DFT results

a-InGaZnO4 (cooling rate 270 K/ps), In atom (neighbours O at 2.06, 2.08, 2.12, 2.22, 2.41 and 2.44 Å; nearest metal Zn at 2.99 Å; 5.47 Å from the defect) at an O vacancy holding one H (charge 0; as H on metal; the missing O was bonded to 1 In, 1 Ga and 1 Zn; nearest metals Ga at 1.3 Å, Zn at 2.2 Å, In at 2.3 Å, In at 3.1 Å and Ga at 3.5 Å) by LAK on r²SCAN geometries (remark: not checked against measurements; a learned potential made the glass; it may ionize in a larger cell; the isotropic part lacks core polarization; this form is never the stable one in HSE06) => isotropic ¹¹⁵In hyperfine coupling 50.7 MHz, principal ¹¹⁵In hyperfine value (smallest in size) 50.1 MHz, principal ¹¹⁵In hyperfine value (middle in size) 50.3 MHz, principal ¹¹⁵In hyperfine value (largest in size) 51.6 MHz